DFT results

Ge–Ge bond scission by OH⁻ in water for the germanium model cluster GeH₂(GeH₃)–GeH₃, 6 more waters included explicitly, 1 mol dm⁻³ etchant, proceeds directly with no adduct by r2SCAN-D4/SMD//B3LYP-D4 (remark: this method missed its lab check) → reactant-complex free energy at 25 °C, referenced to the free reactants 26.8 kJ mol⁻¹, relative Gibbs energy ΔG of the intermediate (bond cleaved, incoming group bound to the central atom, 25 °C, separated reactants as zero) 81.7 kJ mol⁻¹, Gibbs free energy of the second transition state (H transfer) relative to the separated reactants at 25 °C 95.4 kJ mol⁻¹, Gibbs free energy change from the separated reactants to the product complex at 25 °C 35.8 kJ mol⁻¹
Cu (Fm3̄m), cleavage along a (111) plane doped with S at Cu sites, sulfur sheet concentration 9.04/nm², equivalent to 1 in every 2 primitive planar cells, neutral supercell, split at an interlayer distance of 2.06 Å by r2SCAN+rVV10 on r2SCAN geometries (remark: the same calculation in r2SCAN missed its lab check) → E_seg per S atom (bulk → relaxed cleavage surface, negative values weaken cohesion) -1.36 eV, relative change in relaxed work of separation with respect to the pure crystal -52.8 %
WC (P6̄m2), random distribution of Ta on the W sublattice, 24% of W sites, equivalent to 11.8 per 100 total lattice sites by r2SCAN on PBEsol geometries → approx. W share of PDOS(E_F) 57 %, approx. C share of PDOS(E_F) 14 %, approx. Ta share of PDOS(E_F) 29 %
amorphous indium gallium zinc oxide with an atomic ratio of In:Ga:Zn = 3:2:1, In atom (bonded to 5 O and 1 H; to 6 O without the defect; 2.24 Å from the defect) at an O vacancy holding two H (charge +2; as one H on metal and a hydroxyl; the missing O was bonded to 3 In and 1 Ga; nearest metals In at 2.1 Å, In at 2.2 Å, Ga at 2.4 Å, In at 2.4 Å and Ga at 3.7 Å) by HSE06 on r2SCAN geometries (remark: such values missed their lab check, which had only other elements; a learned potential made the glass) → C_Q(¹¹⁵In) 297 MHz
interstitial H in amorphous In-W-Zn oxide (In:W:Zn = 3:1:2), mean over sites by HISS (remark: a learned potential made the glass; not checked against measurements; single trapped electrons weren't searched, and may be lower in hybrids) → (1+/1−) thermodynamic transition level below the conduction band edge 0.23 eV, energy of the conduction band minimum relative to the (+1/-1) transition level, after any downhill hop at each charge 0.24 eV, position of the (+1/-1) defect level below the bottom of the conduction band (hydride centres only in the -1 state) -0.03 eV
gaseous Ni(N(CH3)2)Cl by PW6B95-D3(BJ)//ωB97X-D3(BJ) (remark: the singlet is spin-contaminated, so the true gap may be twice this) → S–T gap (E_singlet − E_triplet) 32.3 kJ mol⁻¹
anatase TiO₂(001) with 10.9 HBr per nm² adsorbed on the clean surface, A = 1.28 nm² per surface cell by r2SCAN+rVV10 (remark: a lower structure may exist; a rebuilt layer, which a real surface needn't reach; the starting surface has a lower form) → mean Bader charge before the modification, lifted surface O bonded to 2 H of the added atoms -1.10 e, ⟨q_Bader⟩ after modification, lifted surface O bonded to 2 added H -1.21 e
amorphous indium gallium zinc oxide with an atomic ratio of In:Ga:Zn = 1:3:6, Zn atom (bonded to 4 O and 1 H; to 4 O without the defect; 2.11 Å from the defect) at interstitial H (charge -1; as H on metal; nearest metals Zn at 1.7 Å, Ga at 1.9 Å, Zn at 2.1 Å, Ga at 2.4 Å and Zn at 2.9 Å) by DFT (r2SCAN) (remark: not checked against measurements; a learned potential made the glass; usually not the lowest form at this charge; without the cell's charged background, about 0.2 eV higher per unit of positive charge; with the core hole its sign may differ) → Zn 1s binding energy shift without final-state effects, relative to the Zn average in the defect-free film -0.07 eV, initial-state Zn 1s core-level shift (CLS) from the same atom's binding energy in the pristine structure -0.01 eV
alpha-quartz SiO2 (P3221), Ge on Si's site next to interstitial Li, charge +1, atom: Ge with 4 O at 1.72 to 1.77 Å, part of the defect by PBEsol ΔSCF on r2SCAN geometries (remark: such values missed their lab check) → Ge 2p core-level shift with respect to Ge_Si in the 0 charge state 0.96 eV
monoclinic HfO₂, complex formed by Si on the Hf site and Si on the Hf site, charge -1, spin 1/2, about C1 symmetry, nucleus: O with 3 Hf at 2.11 to 2.21 Å, 2.59 Å from the atom with the most spin by hybrid DFT (HSE06) (remark: this charge is never the stable one) → spin-up minus spin-down p occupation in the atom's PAW sphere 0.032 electrons
amorphous Ga-Zn oxide (Ga:Zn = 5:1), O atom (neighbours Ga at 1.86 Å (which has 3 O), Ga at 1.87 Å (4 O), Ga at 2.18 Å (4 O); 2.77 Å from the defect) at an O vacancy with one H 2.4 Å away (charge -1; as H on metal; the missing O was bonded to 2 Ga and 1 Zn; the metals nearest to the vacant site are Ga at 1.5 Å, Zn at 1.7 Å, Ga at 2.1 Å, Ga at 2.6 Å and Ga at 2.9 Å) by HSE06 on r2SCAN geometries (remark: such values missed their lab check; a learned potential made the glass; metals trap two of the electrons) → C_Q(¹⁷O) 5.69 MHz, EFG tensor asymmetry 0.83
amorphous TiB₂ with one added Na atom, seeded in the largest open-volume sites and relaxed, site-averaged by PBEsol on r2SCAN geometries (remark: not checked against measurements; a learned potential made the glass; an estimate, as the glass settled further at some sites; the glass settled further at some sites) → solution energy with bulk sodium as the reference state 1.25 eV